Calculated properties

hybrid DFT (HSE06) gives the (1 0 1) surface of rubidium tetrafluoroaluminate (RbAlF$_4$) in P4/mbm, #127 (half a layer of F termination above half a layer of F, RbAl, 2 F, 2 F and RbAl, from the bulk band edges) an electron affinity χ of 0.66 eV.

DFT (r2SCAN) predicts that the (10-10) surface of barium tetragermanate-type BaSi$_4$O$_9$ in P321, #150 (O termination above SiO, from the bulk band edges) has an electron affinity χ of 2.93 eV.

hybrid DFT (HSE06) gives the (331) surface of cubic BaCl2 in Fm-3m (ending in Cl over Ba, from the bulk band edges) an electron affinity χ of 0.72 eV.

hybrid DFT (HSE06) predicts that the (1 0 0) surface of SrSc$_2$Se$_4$ in Pnma, #62 (Sr termination above Se, from the bulk band edges) has an electron affinity χ of 2.97 eV.

DFT (r2SCAN) gives the (0 0 1) surface of K$_2$VO$_2$F$_3$ in Pnma, #62 (K termination above F, from the bulk band edges) an electron affinity χ of 2.09 eV.

r2SCAN+rVV10 predicts that the (10-11) surface of Ba$_3$OS$_2$ in P-3m1, #164 (half a layer of Ba termination above S, Ba and O, from the bulk band edges) has an electron affinity χ of 1.49 eV.

hybrid DFT (HSE06) gives the (0 1 0) surface of Ag$_2$Cr$_2$GeS$_6$ in C2/m, #12 (GeS$_2$ termination above AgCr, from the bulk band edges) an electron affinity χ of 4.94 eV.

hybrid DFT (HSE06) predicts that the (10-14) surface of La$_2$CoFeO$_6$ in R-3, #148 (2 O termination above La$_2$CoFeO$_2$, from the bulk band edges) has an electron affinity χ of 3.65 eV.

hybrid DFT (HSE06) predicts that the (001) surface of BiRuO5 in P1 (ending in O over 2 O, from the bulk band edges) has an electron affinity χ of 6.79 eV.

DFT (r2SCAN) gives the (11-1) surface of LaAgW2O8 in C2/m (ending in 2 O over WO, from the bulk band edges) an electron affinity χ of 3.16 eV.

r2SCAN+rVV10 gives the (10-12) surface of DyAl$_3$Cl$_{12}$ in P3$_1$12, #151 (Cl termination above Cl and 2 Cl, from the bulk band edges) (remark: 4f levels left out) an electron affinity χ of 3.52 eV.

DFT (r2SCAN) predicts that the (3 1 1) surface of Ba$_2$HfSnO$_6$ in Fm-3m, #225 (half a layer of Sn termination above BaO$_3$, from the bulk band edges) has an electron affinity χ of 0.91 eV.

DFT (r2SCAN) predicts that the (1 0 1) surface of BeZnSi$_2$As$_4$ in I-4, #82 (half a layer of As termination above Zn, from the bulk band edges) has an electron affinity χ of 3.36 eV.

hybrid DFT (HSE06) predicts that the (1 0 3) surface of bismuth oxyselenide (Bi$_2$O$_2$Se) in I4/mmm, #139 (O termination above Bi, from the bulk band edges) has an electron affinity χ of 4.08 eV.

hybrid DFT (HSE06) gives the (0 0 1) surface of AgCd$_2$InS$_4$ in I-42m, #121 (half a layer of Cd termination above 2 S, from the bulk band edges) an electron affinity χ of 4.21 eV.

hybrid DFT (HSE06) gives the (010) surface of Sr2In2O5 in C2/m (ending in Sr2In2O5 over Sr2In2O5, from the bulk band edges) an electron affinity χ of 2.08 eV.

hybrid DFT (HSE06) gives the (0001) surface of RbYO$_2$ in R-3m, #166 (half a layer of Rb termination above O, from the bulk band edges) (remark: The ionisation energy lies outside the usual range, so it may be wrong) an electron affinity χ of -2.95 eV.

hybrid DFT (HSE06) gives the (11-20) surface of SrAs in P-62m, #189 (Sr termination above 2 Sr and 6 As, from the bulk band edges) an electron affinity χ of 1.32 eV.

hybrid DFT (HSE06) predicts that the (1 0 0) surface of calcium tetraborate (CaB$_4$O$_7$) in Pmn2$_1$, #31 (B termination above 2 O, from the bulk band edges) has an electron affinity χ of 0.50 eV.

r2SCAN+rVV10 predicts that the (0 0 1) surface of Cs$_3$AsSe$_4$ in Pnma, #62 (Cs termination above Se, 2 Se, As and 2 Cs, from the bulk band edges) has an electron affinity χ of 3.50 eV.

hybrid DFT (HSE06) predicts that the (110) surface of NH4CoPO4·H2O in Pmn21 (ending in H over half a plane of H, O and O, from the bulk band edges) has an electron affinity χ of 1.22 eV.

hybrid DFT (HSE06) predicts that the (021) surface of AgZn3InS5 in P1 (ending in AgZn3InS5 over S, from the bulk band edges) has an electron affinity χ of 4.19 eV.

DFT (r2SCAN) gives the (001) surface of SrSeO3 in P21/m (ending in O over Se, from the bulk band edges) an electron affinity χ of 1.59 eV.

hybrid DFT (HSE06) gives the (1 2 1) surface of scandium aluminate perovskite (O termination above 2 O, O and O, from the bulk band edges) an electron affinity χ of 1.79 eV.